Calculated properties

formula	symmetry	case	functional	remark	highest zone-center phonon [cm-1]
monoclinic Cu3NbTaW	Pm	-	PBEsol	without LO-TO splitting	246
trigonal HgTe2Zn	P3m1	-	r2SCAN	without LO-TO splitting	181
trigonal SSe5Zr3	P3m1	pressurized to 1 GPa	rVV10	without LO-TO splitting	301
tetragonal BaN2Sn	P4/nmm	using the BaTiN2 cell parameters	HISS	without LO-TO splitting	756